Computed values

Within r2SCAN+rVV10//rev-vdW-DF2, the reaction of adsorbed MoCl4 with adsorbed Al to give adsorbed MoCl3 and adsorbed AlCl on Mo(321) pre-covered with 5.4 Al atoms per nm² (periodic surface cell of 1.11 square nanometres) (remark: the same calculation in rev-vdW-DF2 missed its lab check on clean surfaces' barriers; it may split as it lands; only an estimate, as no saddle converged) is found to have an energy barrier measured from the isolated adsorbed reactants of 0.74 eV. Within r2SCAN+rVV10//rev-vdW-DF2, the reaction NH3* + F* → NH2* + HF* on Rh(111) precovered with 11.9 F per nm² (1.01 nm² cell) (remark: the same calculation in rev-vdW-DF2 missed its lab check on clean surfaces' barriers; the barrier may be too high, as the path starts above the reactants' lowest state; the saddle has no imaginary mode on a rigid slab; the slab's lower magnetic state isn't used) is found to have an energy barrier measured from the isolated adsorbed reactants of 1.53 eV. the step H2* + F* → HF* + H* on Ir(211) with a preadsorbed F coverage of 14.6 nm⁻² (periodic surface cell of 1.09 square nanometres) was studied in rev-vdW-DF2 (remark: this method missed its lab check on clean surfaces' barriers; the layer rearranges into a higher form than its reference, and a lower one may exist; the layer has a lower arrangement that the search missed; a lower minimum lies just before the saddle; the top lies below the separated reactants or products), where its energy barrier measured from the isolated adsorbed reactants equals -0.01 eV. Within RPBE//rev-vdW-DF2, the reaction ZrCp2Cl2* + H* → ZrCp2Cl* + HCl* on Al-terminated D023-ZrAl3(110) (remark: the path's real top is probably higher; only an estimate, as no saddle converged) is found to have an energy barrier measured from the isolated adsorbed reactants of 1.80 eV. Within r2SCAN+rVV10//rev-vdW-DF2, the reaction Ru(acac)2(CO)2* + O* → Ru(acac)2(CO)* + CO2* on Ru(0001) precovered with 5.0 O per nm² (1.59 nm² cell, acac: acetylacetonate) (remark: the same calculation in rev-vdW-DF2 missed its lab check on clean surfaces' barriers; the barrier may be too low, as DFT didn't follow the whole path; DFT didn't follow the whole path) is found to have an energy barrier measured from the isolated adsorbed reactants of 1.74 eV.